{"formula": "Si(100)-(2×1), with one F on each dimer atom", "case": "etch step (*Si)2GeF2 → the surface without it + GeF2(g) (GeF2 leaving; once the site has reacted with 1 F2; Ge in place of the reacting Si atom), 1.18 nm² cell", "xc": "transition-state theory on rev-vdW-DF2//r2SCAN+rVV10", "remark": "r2SCAN+rVV10 missed its lab check on barriers; the products lie above the transition state", "base-10 logarithm of the rate constant over the barrier, in s⁻¹, at 25 °C": -12.6, "base-10 logarithm of the rate constant over the barrier, in s⁻¹, at 250 °C": -1.1, "base-10 logarithm of the rate constant over the barrier, in s⁻¹, at 600 °C": 5.0}
{"formula": "reduced-density amorphous InGaZnO4 (ρ = 5.24 g cm⁻³)", "case": "Ga atom (bonded to 4 O; 1.90 Å from the defect) at an O vacancy (charge +2; the missing O was bonded to 1 In and 2 Ga; nearest metals Ga at 1.9 Å, Ga at 2.0 Å, In at 2.6 Å, In at 3.0 Å and Zn at 3.5 Å)", "xc": "LAK on r2SCAN geometries", "remark": "such values missed their lab check; a learned potential made the glass", "⁷¹Ga quadrupolar coupling constant C_Q [MHz]": 24.6}